Calculated properties

With r2SCAN ΔSCF on HSE06 geometries, we obtain for a Ge atom (bonded to 2 Ge at 2.46 Å and 1 Si at 2.46 Å; 3.6 Å from the defect's centre; 4.7 Å into the Si0.5Ge0.5 from the interface) at a Si vacancy (charge -2; 2.1 Å into the Si0.5Ge0.5 from the interface) in a stack of coherently strained Si₀.₅Ge₀.₅ on (001) silicon (remark: atoms' shifts narrowly missed their lab check; one small model of the interface) an E_B(Ge 2p, with defect) − E_B(Ge 2p, same atom without defect) of -0.95 eV.